formula	symmetry	case	theory	calculated energy band gap [eV]	lab value
BN	Fmm2, orthorhombic	atomically thin sheet, 2 layers	HSE06@PBE	5.4	BN (hexagonal, P63/mmc): band gap 5.9 eV (monolayer, 298 K, approximate value)
AuHO<sub>2</sub>	Pmn2<sub>1</sub>, orthorhombic	atomically thin sheet, 1 layer	HSE06@PBE	3.0	-